PBE run on L12 AuCu3(111) surface (Pm-3m), d_slab = 8.6 Å finished: vacuum work function = 4.57 eV
PBEsol run on ordered Hf0.5Ti0.5Se2, lanthanum on the hafnium site (LaHf) in a sheet, substitution level 1/6 (remark: doubtful) finished: vacuum work function = 5.62 eV
PBE run on rock-salt HfN (Fm-3m), (001) surface, 9.1 Å film finished: vacuum work function = 2.28 eV; vs experiment: HfN (Fm-3m): work function = 3.7 eV
PBE run on iron platinum, (110)-cut slab, thickness of about 8 Å, with substitution of the outermost Fe by Ni finished: vacuum work function = 5.03 eV
PBE+D3(BJ) run on Se1 Te1 Zr1 (P3m1), atomically thin sheet, 3 monolayers (remark: doubtful) finished: vacuum work function = 4.99 eV
HSEsol run on Pt1 Si1 Ti1(010) surface (Pnma), d_slab = 5.7 Å finished: vacuum work function = 4.69 eV
PBE run on rock-salt stannous selenide(110) surface, d_slab = 6.3 Å finished: vacuum work function = 4.05 eV; vs experiment: SnSe (Pnma): work function = 3.9 eV
r2SCAN run on C2 Si1 W1(11-20) surface (R3m), d_slab = 4.7 Å finished: vacuum work function = 4.66 eV
r2SCAN+rVV10 run on Sn3 Y1(111) surface (Pm-3m), d_slab = 5.3 Å finished: vacuum work function = 3.94 eV
LDA run on rutile VO2 (P42/mnm), (100) surface, 9.1 Å film finished: vacuum work function = 5.85 eV; vs experiment: VO2 (P21/c): work function = 4.81 eV
PBE run on wolfram, (001)-cut slab, thickness of about 14 Å, with substitution of the outermost W by Nb finished: vacuum work function = 3.25 eV
PBE run on HfZr2N3 (I4/mmm), (110) surface, 6.9 Å film finished: vacuum work function = 2.24 eV
revPBE run on As2 Hf1 Ni4(001) surface (P42/mnm), d_slab = 3.8 Å finished: vacuum work function = 4.34 eV
PBE run on SrMg (Pm-3m), (110) surface, 14.8 Å film finished: vacuum work function = 2.81 eV
PBE run on Janus PtSSe (P3m1), atomically thin sheet, 4 monolayers (remark: doubtful) finished: vacuum work function = 5.67 eV
PBE run on NaIn (Pm-3m), (110) surface, 8.0 Å film finished: vacuum work function = 3.24 eV
r2SCAN run on face-centered cubic actinium(110) surface, d_slab = 5.9 Å finished: vacuum work function = 2.61 eV
PBEsol run on RuNiAl2 (P4/mmm), (110) surface, 6.3 Å film finished: vacuum work function = 4.85 eV
PBE run on Cu2 Pd1 Pt1(010) surface (C2/m), d_slab = 5.5 Å finished: vacuum work function = 4.90 eV
PBE run on Fe3Co2Ni (P-3m1), (11-20) surface, 6.0 Å film finished: vacuum work function = 4.78 eV
PBEsol run on YSb, (001) film, about 9 Å thick, with Lu for the outermost Y finished: vacuum work function = 4.08 eV
LDA run on rock-salt zirconium(IV) carbide(001) surface (Fm-3m), d_slab = 4.7 Å finished: vacuum work function = 3.46 eV; vs experiment: ZrC (Fm-3m): work function = 3.94 eV (thermionic emission)
r2SCAN run on Au1 Pd1(11-20) surface (R-3m), d_slab = 5.6 Å finished: vacuum work function = 5.15 eV
RPBE run on nickel disilicide(111) surface (Fm-3m), d_slab = 18.7 Å finished: vacuum work function = 4.37 eV; vs experiment: NiSi2 (Fm-3m): work function = 5.03 eV